Calculated properties

[HSE06 on r2SCAN geometries] a-InGaZnO4 (cooling rate 270 K/ps), O atom (bonded to 1 In, 2 Ga and 1 Zn; 2.82 Å from the defect) at interstitial H (charge -1; as H on metal; nearest metals Ga at 1.6 Å, Zn at 2.5 Å, Zn at 2.8 Å, Ga at 3.1 Å and Ga at 3.2 Å) (remark: such values missed their lab check; a learned potential made the glass; usually not the lowest form at this charge): ¹⁷O quadrupolar coupling constant C_Q = -1.77 MHz
[HSE06 on r2SCAN geometries] In2O3 (amorphous), O atom (bonded to 3 In; to 4 In without the defect; 2.78 Å from the defect) at an O vacancy holding two H (charge +2; as one H on metal and a hydroxyl; the missing O was bonded to 4 In; nearest metals In at 1.9 Å, In at 2.2 Å, In at 2.3 Å, In at 2.5 Å and In at 3.7 Å) (remark: such values missed their lab check; a learned potential made the glass; the sign means little, as η is near 1): ¹⁷O quadrupolar coupling constant C_Q = -3.98 MHz
[r2SCAN] amorphous In-Ga-Zn-O (In:Ga:Zn = 2:1:1), O atom (of a hydroxyl; neighbours In at 2.17 Å (which has 6 O), In at 2.25 Å (6 O), In at 2.29 Å (6 O); H at 0.967 Å; 0.97 Å from the defect) at interstitial H (charge +1; as a hydroxyl; nearest metals In at 2.7 Å, In at 2.7 Å, In at 2.8 Å, In at 3.2 Å and Ga at 3.4 Å) (remark: such values missed their lab check; a learned potential made the glass): ¹⁷O quadrupolar coupling constant C_Q = -6.71 MHz, EFG asymmetry parameter η = 0.47